Compound, System, Theory, Remark, Bulk-referenced out-of-plane strain between cation planes 13 and 14 (labeled from the face with positive bound polarization charge) [%], Bulk-referenced out-of-plane strain between cation planes 14 and 15 (labeled from the face with positive bound polarization charge) [%], Bulk-referenced out-of-plane strain between cation planes 15 and 16 (labeled from the face with positive bound polarization charge) [%]
vacuum-separated Hf0.5Zr0.5O2 (101) slab containing 16 cation planes and constructed from the non-centrosymmetric orthorhombic structure (space group Pca2_1), "[001] polar axis, Hf and Zr on alternating atomic planes, pristine surfaces", r2SCAN+rVV10, this method missed its lab check; it may have no barrier to the lower form; only metastable, 1.1, 12.8, -18.0